Computed values

Compound; Space group; System; Method; Remark; Defect–dislocation interaction energy at defect charge q = 0, with attraction counted as positive [eV]; Defect–dislocation interaction energy at defect charge q = +1, with attraction counted as positive [eV]
Si; Fd-3m; substitutional N on the Si site at the 30° Shockley partial dislocation, Burgers vector 1/6⟨112⟩, line along ⟨110⟩, glide plane (111), core structure: glide set, with its core atoms paired along the line, one defect per 15.4 Å of line; HSE06 on r²SCAN geometries; the same calculation in r2SCAN missed its lab check; 1.27; 1.15